| crystal | space group | case | method | remark | result |
|---|---|---|---|---|---|
| gas-phase reaction SiH3N(C(CH3)(NCH(CH3)2))(CH(CH3)2) → SiH3N(C(CH3)(NCHCH3))(CH(CH3)2) + CH3 | - | - | ωB97M-V//PBE0-D3(BJ) | not checked against measurements | molar enthalpy of reaction at 298 K 318.1 kJ mol⁻¹ |
| clean (0001) surface of cobalt | - | reaction BuSH → SBu* + H* (by S-H scission; BuSH = butanethiol), 0.84 nm² cell | r2SCAN+rVV10 | this method missed its lab check on barriers | activation barrier from the adsorbed state 0.26 eV; transition-state level, with the zero of energy at the separated reactants -1.35 eV |
| amorphous InGaZnO4 with 6.9 OH per nm² | - | C atom (in C10H31N5Ta; bonded to 3 H and N; one of 10 alike) of reacted Ta(NMe2)5 (turned into C10H31N5Ta (with H from the slab, on Ga and O)), coverage 0.86 per nm² | r2SCAN on r2SCAN+rVV10 geometries | one small patch, and a learned potential made the glass; the surface is metastable, as it has a lower form; other products may be lower | Q_Bader of C (ground state) 0.40 e; final-state partial charge on C from Bader analysis, including the charge of the core hole -0.78 e; increase in the adsorbate's Bader electron population with the core hole (an overestimate of the charge transfer) 0.13; full span of initial-state C 1s XPS shifts within the set of like atoms (highest − lowest) 0.47 eV |
| clean (111) surface of copper | - | reaction Mo(NMe2)4 → Mo(NMe2)3* + NMe2* (Mo(NMe2)4 = tetrakis(dimethylamido)molybdenum), 0.88 nm² cell, gas at 10 Pa | transition-state theory on optB88-vdW//r2SCAN+rVV10 | r2SCAN+rVV10 missed its lab check on sticking probabilities; crowded by its periodic images; the product can fall back, so it assumes a further step that takes 1 s; the saddle may be that of another motion | log10 of the net rate per site in s⁻¹ at 150 °C, for this reaction in the absence of competing ones 1.6; log10 of the net rate per site in s⁻¹ at 250 °C, for this reaction in the absence of competing ones -1.8; log10 of the net rate per site in s⁻¹ at 350 °C, for this reaction in the absence of competing ones -4.1; log10 of the net rate per site in s⁻¹ at 450 °C, for this reaction in the absence of competing ones -5.7 |
| the seventh intermediate in the aqueous cleavage of the Si-N bond of Si(NH2)2(OH)-NHSiH3 (a cluster model of silicon nitride) by water (helped by H2PO4⁻) | - | 3 further explicit waters, etchant at 1 mol/L, associative path; at this point: adduct | B3LYP-D4/C-PCM | - | Si–N(leaving group) distance 1.979 Å |
| the reaction W(CO)6* → W(CO)5* + CO* on Si-terminated tetragonal WSi2(112) | - | - | RPBE//rev-vdW-DF2 | this method puts whole depositions too far uphill | ΔE_rxn (species adsorbed separately) -0.07 eV |
| otherwise clean 2×1-reconstructed Ge(001) under an in-plane strain of +1.5% | - | reaction BH2* → BH* + H* (decomposition of an adsorbed fragment; the group's H moves to a surface Ge atom that is three or more bonds from its site, and its B atom bonds to a surface Ge atom that is bonded to its site) at the two atoms of one dimer (Ge-BH2 and Ge-H), 2.64 nm² cell | transition-state theory on HSE06-D3(BJ)//r2SCAN+rVV10 | r2SCAN+rVV10 missed its lab check on barriers; the surface rearranged as it relaxed | log10 of k in 1/s for the activated step at a temperature of 300 °C -2.4; log10 of k in 1/s for the activated step at a temperature of 400 °C -0.1; log10 of k in 1/s for the activated step at a temperature of 500 °C 1.6 |
| added In atom in a-Si:H (H content 10 at.%) | - | Fermi level at mid-gap | r2SCAN+rVV10 on r2SCAN geometries | not checked against measurements; a learned potential made the glass; the cell was lower at charge 0, which isn't counted | most stable charge state 1 e |
| a-TiO2 (4.1 OH/nm²) | - | tricarbonyl(trimethylenemethane)ruthenium adsorbed on a full inhibitor layer of pyridine (bound by pyridine + H* → C5H6N*; 1.4 per nm²), 1.46 nm² cell | HSE06-D3(BJ)//r2SCAN+rVV10 | not checked against measurements; one patch of a glass that a learned potential made; the reference layer relaxed to a lower form | molecular adsorption energy (negative if bound) -0.84 eV |
| a-Al2O3 (7.2 OH/nm²) | - | reaction O-H* + Mo(PhEt)2 → O-Mo(PhEt)(PhEt·H)* (Mo(PhEt)2 = bis(ethylbenzene)molybdenum) at a full inhibitor layer of acetic acid (bound by AcOH + OH* → C2H3O2* + H2O; 5.4 per nm²), 1.11 nm² cell | optB88-vdW//r2SCAN+rVV10 | not checked against measurements; a spectator ligand has slipped on or left its metal; one patch of a glass that a learned potential made; the reference layer relaxed to a lower form; the slab has a lower form | ΔE, separated reactants → adsorbed products 1.98 eV |
| gas-phase WOCl4 + BCl3 → W(BCl2O)Cl5 addition intermediate | - | singlet, with both the old and the new bonds | r2SCAN-D4//ωB97X-D3(BJ) | not checked against measurements | relative enthalpy ΔH at 298 K (isolated reactants taken as zero) -1.4 kJ mol⁻¹ |
| PF3 adsorbed on Co/Si-terminated CoSi2(110) | - | - | detailed balance with unit sticking on RPBE//rev-vdW-DF2 | the same calculation in rev-vdW-DF2 missed its lab check on binding energies | base-10 logarithm of the desorption rate constant in s⁻¹ at 200 °C 7.6; base-10 logarithm of the desorption rate constant in s⁻¹ at 300 °C 9.1; base-10 logarithm of the desorption rate constant in s⁻¹ at 400 °C 10.1 |
| C2* → 2 C* on the Si-terminated NiSi2(111) surface | - | - | RPBE//rev-vdW-DF2 | the surface itself rearranges; a much lower path may exist | transition-state energy relative to the adsorbed reactant 2.96 eV |
| wurtzite AlN with 33.3% Gd on the cation sublattice | - | (0001) film at -2% biaxial strain, one quasi-random Al32Gd16N48 cell | r2SCAN | not checked against measurements | open-circuit longitudinal sound velocity along the c axis 7.07 km s⁻¹ |
| amorphous In-Zn-O with In:Zn = 2:1 | - | O atom (neighbours Zn at 1.95 Å (which has 4 O), In at 2.09 Å (6 O), In at 2.11 Å (6 O)), defect-free, quenched sample 2 | r2SCAN | not checked against measurements; a learned potential made the glass | initial-state contribution to the O 1s binding energy shift from the average over O atoms in the defect-free film -0.50 eV |
| bare, unpassivated (-111) surface of the monoclinic polymorph of ZrO2 | - | surface Zr atom (bonded to H and 6 O; 1.3 Å below the adsorbate-free surface's top heavy atom) beside reacted SiHMe3 (split into C3H9Si (on O) and H (on Zr)), coverage 0.75 per nm² | r2SCAN ΔSCF on r2SCAN+rVV10 geometries | its lab check passed, but had no case like this; other products may be lower; less sure for a transition metal in a compound | Zr 3d5/2 core-level shift with respect to the substrate line -0.31 eV; ΔBE_initial(Zr 3d5/2) vs. substrate peak -0.27 eV; final-state (screening) contribution to the Zr 3d5/2 binding energy shift from the substrate line -0.04 eV |
| pristine (001) facet of C54-type TiSi2 | - | F atom (bonded to Si, and to Ti of the surface; one of 2 alike) of intact adsorbed SiF4, coverage 0.64 per nm² | RPBE ΔSCF on r2SCAN+rVV10 geometries | its lab check passed, but had no case like this; the thin slab distorts; the surface is metastable, as it has a lower form; a bond of the surface opens | F 1s binding energy (referenced to the Fermi level, calibrated to one measured line) 685.65 eV |
| tetragonal MgAl2 | I41/amd | - | RPBE | not checked against measurements | (ρ₀λ)_a, constant mean free path 7.37 ×10⁻¹⁶ Ω m²; (ρ₀λ)_c, constant mean free path 8.17 ×10⁻¹⁶ Ω m²; ρλ averaged over directions at constant λ 7.62 ×10⁻¹⁶ Ω m² |
| [TiF5(H2O)]⁻ anion in water | - | octahedral, singlet | ωB97M-V/SMD//B3LYP-D4 with no outer waters | - | intrinsic atomic orbital partial charge on titanium 1.66 e; average IAO charge per F ligand -0.56 e; IAO-derived charge of the aquo ligand 0.15 e; IAO charge on the most positive H 0.434 e |
| m-HfO2 | - | substitutional mercury impurity at the hafnium site, charge -2, atom: O with 2 Hf at 1.96 to 2.05 Å and 1 Hg at 2.22 Å, 2.2 Å from the defect | PBEsol ΔSCF on r2SCAN geometries | such values missed their lab check | O 1s binding energy shift with respect to the corresponding site in the pristine bulk -0.94 eV; O 1s XPS chemical shift vs. the mean of all oxygen sites in the defect-free crystal -1.18 eV |
| gas-phase dissociative ionization e⁻ + BCl2(Me-amd) → BCl2 + Me-amd⁺ (rearranged) + 2 e⁻ | - | Me-amd: N,N'-dimethylacetamidinato | PBE0-D3(BJ)//ωB97X-D3(BJ) | not checked against measurements | thermochemical threshold at 0 K 13.44 eV |
| 5-layer stack of WSe2 in AbA BcB CaC AcA BaB stacking | - | sites lettered from the bottom, anions in capitals | rev-vdW-DF2 | not checked against measurements | distance between neighboring atomic planes at the interface of layers 1 and 2 from the bottom 3.185 Å; distance between neighboring atomic planes at the interface of layers 2 and 3 from the bottom 3.185 Å; distance between neighboring atomic planes at the interface of layers 3 and 4 from the bottom 3.177 Å; distance between neighboring atomic planes at the interface of layers 4 and 5 from the bottom 3.185 Å |
| clean silicon (001) 2×1 surface with one germanium atom in the nearest like top-layer site not bonded to the site | - | reaction AsH3(g) → AsH2* + H* (dissociative adsorption) at the two atoms of one dimer (bare Si and bare Si), 2.36 nm² cell | RPBE//r2SCAN+rVV10 | r2SCAN+rVV10 missed its lab check on barriers | activation energy from the adsorbed state 0.53 eV; ΔE‡ measured from the infinitely separated reactants 0.14 eV; activation energy of the reverse reaction 1.98 eV |
| reaction of HF with GeF(OH)2(SiH3) in water to give GeF2(OH)2 and SiH4 | - | undissociated molecules at 1 mol/L in pure water, no explicit solvent | ωB97M-V/C-PCM//B3LYP-D4 | checked against only a few measurements | reaction Gibbs energy ΔrG at 25 °C -35.2 kJ mol⁻¹ |